When ThOS (P4/nmm) is calculated with PBEsol, the highest zone-center phonon frequency of the computed cell is 512.2 1/cm.
We ran SevenNet-0 (machine-learned potential) on PNbO4 (Pna21, orthorhombic) and found that its highest zone-center phonon frequency of the computed cell is 966.2 1/cm.
We ran SevenNet-l3i5 (machine-learned potential) on Bi2Pd2Rb3CsAs2 (Amm2, orthorhombic) and found that its highest zone-center phonon frequency of the computed cell is 278.7 1/cm.
When La2YScO6 (Cm) is calculated with MACE-MPA-0+D3(BJ) (machine-learned potential), the highest zone-center phonon frequency of the computed cell is 549.5 1/cm.
We ran GFN1-xTB (tight binding) on ordered Sn0.25Si0.25Ge0.5 (P3m1, trigonal) and found that its highest zone-center phonon frequency of the computed cell is 327.7 1/cm and its formation energy referenced to the P3m1 phases of SnSi3 and SnGe3 is -76.76 meV/atom.
When Li2SiO3 (Cmc21, orthorhombic) is calculated with PBEsol, the highest zone-center phonon frequency of the computed cell is 1013 1/cm.
We ran PET-MAD-S 1.6 (machine-learned potential) on ScGaAs2 (P3m1) and found that its highest zone-center phonon frequency of the computed cell is 283.0 1/cm.
When CsK3P2O6F2 (Pmn21) is calculated with SevenNet-0 (machine-learned potential), the highest zone-center phonon frequency of the computed cell is 1145 1/cm.
When ordered Sn0.5Si0.5C (Imm2, orthorhombic) is calculated with PET-MAD-S 1.6 (machine-learned potential), the highest zone-center phonon frequency of the computed cell is 819.4 1/cm.
When LuLaN2 (P4/mmm, tetragonal) is calculated with rSCAN, the highest zone-center phonon frequency of the computed cell is 429.2 1/cm.
We ran SevenNet-0 (machine-learned potential) on Cs2RbSn3Br9 (P-3m1) and found that its highest zone-center phonon frequency of the computed cell is 148.8 1/cm.
We ran MACE-MPA-0 (machine-learned potential) on Sn2Cd3ZnO8 (Pm, monoclinic) and found that its highest zone-center phonon frequency of the computed cell is 595.0 1/cm.
We ran SevenNet-l3i5 (machine-learned potential) on SnGeSi2O8 (P3, trigonal) and found that its highest zone-center phonon frequency of the computed cell is 1140 1/cm.
We ran PBE on Cd4TeS3 (P-43m) and found that its highest zone-center phonon frequency of the computed cell is 248.4 1/cm and its formation energy referenced to the F-43m phases of CdTe and CdS is 30.52 meV/atom.
We ran r2SCAN on ordered Si0.5Sn0.5 (P-6m2, hexagonal) and found that its highest zone-center phonon frequency of the computed cell is 442.3 1/cm.
We ran PBEsol on LiNbO3-type ZnGeO3 and found that its highest zone-center phonon frequency of the computed cell is 713.1 1/cm.
We ran PBE on ordered Mg0.75Zn0.25O (Amm2, orthorhombic) and found that its highest zone-center phonon frequency of the computed cell is 585.1 1/cm and its formation energy referenced to the P42/mnm phases of ZnO and MgO is -5.030 meV/atom.
When TiTlCsF6 (P3m1, trigonal) is calculated with SevenNet-0 (machine-learned potential), the highest zone-center phonon frequency of the computed cell is 571.9 1/cm.
When Na8Tl2Cl3F5Br2 (Pm) is calculated with PET-MAD-S 1.6 (machine-learned potential), the highest zone-center phonon frequency of the computed cell is 326.5 1/cm.
We ran PBE on NbAlO4 (Cmc21, orthorhombic) and found that its highest zone-center phonon frequency of the computed cell is 942.4 1/cm.
We ran PET-OMat-S (machine-learned potential) on ordered Si0.875Ge0.125 (P-43m, cubic) and found that its highest zone-center phonon frequency of the computed cell is 493.9 1/cm and its enthalpy of mixing ΔH_mix with respect to pure Fd-3m silicon and Fd-3m germanium is 7.962 meV/atom.
When Bi2TiAlO6 (I4mm) is calculated with MACE-MPA-0 (machine-learned potential) (remark: doubtful: it relaxed to a cell whose proportions differ from the given one's by over 8%), the highest zone-center phonon frequency of the computed cell is 665.6 1/cm and the formation energy referenced to the P4mm phases of BiAlO3 and BiTiO3 is -5.444 meV/atom.
We ran PBEsol on Ge3N2O3 (Cmcm, orthorhombic) and found that its highest zone-center phonon frequency of the computed cell is 843.5 1/cm.
When Pt2SiGe (Pmc21) is calculated with PET-OMat-S (machine-learned potential), the highest zone-center phonon frequency of the computed cell is 369.8 1/cm and the formation energy referenced to the Pnma phases of PtSi and PtGe is 17.75 meV/atom.
When PbAg2SiS4 (Aem2, orthorhombic) is calculated with MACE-MPA-0 (machine-learned potential), the highest zone-center phonon frequency of the computed cell is 522.5 1/cm.
We ran PET-MAD-S 1.6+D3(BJ) (machine-learned potential) on AlInAsP (Pmn21, orthorhombic) and found that its highest zone-center phonon frequency of the computed cell is 421.0 1/cm.
We ran PET-MAD-S 1.6 (machine-learned potential) on WTeCrMoO12 (P4, tetragonal) and found that its highest zone-center phonon frequency of the computed cell is 1057 1/cm.
When Na2LiN3C3O3 (Cm) is calculated with MACE-MPA-0 (machine-learned potential), the highest zone-center phonon frequency of the computed cell is 2238 1/cm.
We ran PBEsol on InGaO3 (R-3, rhombohedral) and found that its highest zone-center phonon frequency of the computed cell is 630.7 1/cm.
When ordered GeTe0.5S0.5 (P4/mmm, tetragonal) is calculated with MACE-MPA-0 (machine-learned potential), the highest zone-center phonon frequency of the computed cell is 137.4 1/cm.
We ran SevenNet-l3i5 (machine-learned potential) on Nb2Ca5SrO8 (I4/mmm, tetragonal) and found that its highest zone-center phonon frequency of the computed cell is 483.8 1/cm and its formation energy referenced to the Pm-3m phases of Ca3NbO4 and Sr3NbO4 is 9.793 meV/atom.
When ZrCo2Si2 (Fmmm, orthorhombic) is calculated with SevenNet-0 (machine-learned potential), the highest zone-center phonon frequency of the computed cell is 461.4 1/cm.